Si2N2O (Cmc21), Cr on Si's site, charge -1, spin 3/2, about C1 symmetry, nucleus: Si with 1 O at 1.63 Å and 3 N at 1.68 to 1.74 Å, 3.17 Å from the atom with the most spin by r2SCAN on HSE06 geometries (remark: the isotropic part lacks core polarization) -> isotropic ²⁹Si hyperfine coupling a -11.2 MHz, axial ²⁹Si hyperfine coupling b (A∥ = a + 2b) -0.80 MHz
Ge on Si's site near the interface of pseudomorphic Si0.75Ge0.25 on Si(001), 2.0 Å into the Si from interface 1, at a site bonded to 4 Si by HSE06 (remark: one site in one model) -> net spin moment (charge state 0) 0.00 μB, length of the Ge atom's shortest bond, to Si (charge state 0) 2.392 Å, intrinsic atomic orbital (IAO) charge of the Ge atom (charge state 0) -0.09 e